## TaZrK₂N₆ (P4/mmm, #123), P4/mmm configuration, 33% heteroatomic pairs
r²SCAN results
density of states within about 0.4 eV of the Fermi level: 0.993 states/eV per atom
energy relative to the Fm-3m order: 23.13 meV/atom

## HfTi3CrC5 (R3m), -2.25% biaxial strain in the (0001) plane
GGA-PBEsol results
volume: 9.7 Å³ per atom

## AlIn₄P₄Sb (Imm2, #44), (001) plane strained biaxially by +3%, remaining dimensions unchanged
GGA-PBEsol results
median energy of the optical transitions: 3.464 eV
energy relative to the unstrained cell: 19.41 meV/atom
mean in-plane stress, positive in tension: 3.764 GPa

## ZnSrO₂ (P4/mmm, #123)
optB88-vdW results
bulk modulus: 104 GPa